Computed values

According to r2SCAN+rVV10, a freestanding (001)-oriented HfO₂ thin film 6 cation layers thick, cut from the ferroelectric orthorhombic Pca2_1 phase (polar axis c, 1×2 cell, with 2 × (OH⁻ added on the positive face and H⁺ added on the negative face), doped with 2 La for Hf and 1 O vacancy per 52 Å² cell, dopants in the outermost cation layer at the polarization's negative face) (remark: this method missed its lab check; includes a lasting rearrangement of the host; the doped film is only metastable with the dopants in the middle) has an E_seg vs. slab center (negative favors segregation) of -1.071 eV per La.

According to LDA on r2SCAN+rVV10 geometries, a free-standing (101) film of 6 cation layers cut from tetragonal (P42/nmc) ZrO2 (indexed on a 3.6 × 3.6 × 5.2 Å cell, bare, doped with 2 La for Zr and 1 O vacancy per 45 Å² cell, dopants in the outermost cation layer) (remark: the same calculation in r2SCAN+rVV10 missed its lab check; the doped film is only metastable with the dopants in the middle) has an E_seg vs. slab center (negative favors segregation) of -1.001 eV per La.